We ran hybrid DFT (HSE06) on a Lu–Lu defect pair (Lu<sub>Hf</sub>–Lu<sub>Hf</sub>) in m-hafnium(IV) oxide (charge -1, spin 1/2, about C1 symmetry, nucleus: Lu with 7 O at 2.15 to 2.32 Å, part of the defect, 2.3 Å from the atom with the most spin) (remark: this charge is never the stable one; the isotropic part lacks core polarization) and found that its ¹⁷⁵Lu isotropic hyperfine coupling constant A<sub>iso</sub> is -29.1 MHz and its anisotropic ¹⁷⁵Lu hyperfine constant b (A∥ = a + 2b) is -0.80 MHz.